Simulation summary

a-InGaZnO4 (cooling rate 3 K/ps), O atom (bonded to 3 In and 1 Zn at 1.98 to 2.19 Å), pristine, quenched model 7; LAK on r²SCAN geometries (remark: such values missed their lab check; a learned potential made the glass); ¹⁷O QCC (C_Q) 1.04 MHz
polar orthorhombic (Pca21) Hf0.5Zr0.5O2 with N on 3.12% of the anion sites and compensating vacancies on 1.56% of the O sites, stress-free, one quasi-random Hf16Zr16O61N2 cell; HSE06 (remark: not checked against measurements); Hill bulk modulus, B_H 219 GPa; Hill-averaged shear modulus 110 GPa
rutile-phase TiO2 containing 1 Nd in place of Ti and 1 F in place of O per 8 formula units, energetically most favorable arrangement found, stress-free (P1), referred to the ideal rutile cell with a ≤ b; PBEsol on r²SCAN+rVV10 geometries (remark: this method missed its lab check; the rutile cell is partly reconstructed); electronic dielectric constant along a 5.56; high-frequency relative permittivity ε_∞ in the b direction 5.53; optical permittivity ε_∞ along c 6.35
adsorbed CH2CCHC(CH2)OH on Sc–Si-terminated ScSi(010) (lattice constants ordered c < a < b); RPBE//rev-vdW-DF2 (remark: the same calculation in rev-vdW-DF2 missed its lab check); adsorption energy (negative values indicate binding) -1.69 eV; reaction energy to form it from the gases CH4, H2O and H2 6.62 eV
the reactant complex of the gas-phase abstraction MoHCp(CO)3 + H → MoCp(CO)3 + H2, doublet; r²SCAN-D4//ωB97X-D3(BJ) (remark: not checked against measurements); ΔH(298 K) relative to separated reactants -1.6 kJ mol⁻¹
electron-induced ion-pair dissociation of gaseous Pt(CO)2(NH3) into CO⁺ and Pt(CO)(NH3)⁻; CCSD(T)//ωB97X-D3(BJ) (remark: not checked against measurements); thermodynamic threshold energy at 0 K 13.98 eV
germanium, Si_i, 1×10²⁰ cm⁻³ of defects in the +2 charge state, neglecting phonon-carrier scattering; PBEsol (partly with r²SCAN force constants) + T-matrix and Boltzmann transport (remark: the same calculation in r2SCAN missed its lab check on dopants that give free carriers; from a small supercell, whose images affect the defect strongly; the host's gap nearly or wholly closes in this functional); average phonon-defect scattering rate at 0.5 THz 0.016 ns⁻¹; average phonon-defect scattering rate at 1 THz 0.35 ns⁻¹; average phonon-defect scattering rate at 1.5 THz 12 ns⁻¹; average phonon-defect scattering rate at 2 THz 36 ns⁻¹; average phonon-defect scattering rate at 3 THz 39 ns⁻¹; average phonon-defect scattering rate at 4 THz 130 ns⁻¹
elementary step CH3N(C)CH2CO* + * → CH3N(C)CH2* + CO* on Ni(111); RPBE//rev-vdW-DF2; barrier height from the adsorbed reactant to the transition state 0.47 eV
tantalum nickel sulfide [Cmcm], structure optimized with r2SCAN, axes chosen so that c > b > a; PBEsol (remark: without dispersion, so weakly bound layers or chains may lie too far apart; it has a gap, or nearly one, in some functional, so may be no metal); ballistic-limit conductance per cross-sectional area, current crossing the (111) plane 0.0847 ×10¹⁵ S/m²
cyclo[CH2CH2CH2CH2CH2CH2CHCH] adsorbed on Rh(111); optB88-vdW//rev-vdW-DF2 (remark: the same calculation in rev-vdW-DF2 missed its lab check on binding energies); Gibbs adsorption energy within the harmonic approximation at 200 °C and 10 Pa -0.37 eV; Gibbs adsorption energy within the harmonic approximation at 300 °C and 10 Pa -0.09 eV; Gibbs adsorption energy within the harmonic approximation at 400 °C and 10 Pa 0.18 eV
interstitial hydrogen in amorphous indium zinc oxide (In:Zn = 1:2), mean over 8 sites with 1×In + 1×Zn around each; HSE06 (remark: a learned potential made the glass; not checked against measurements; in r2SCAN it would probably ionise first at some sites; a larger cell would probably lower r2SCAN's barrier at some sites); minimum single-hop migration barrier of H among metal sites, q = -1 0.54 eV
RuAl (CsCl structure) Σ3 (112)[1-10] STGB containing Co substituted for Ru, solute coverage 1.15 atoms/nm²; LDA + Landauer transport (remark: the same calculation in r2SCAN missed its lab check on pure metals' clean boundaries; the functionals differ widely on the added resistance; what a magnetic solute adds depends strongly on the functional; the functionals differ on the solute's moment; may not be converged); RA_doped − RA_clean 0.052 fΩ m²; AR 0.670 fΩ m²; average probability of electron reflection 47.8 %; Landauer G/A 0.7129 ×10¹⁵ S/m²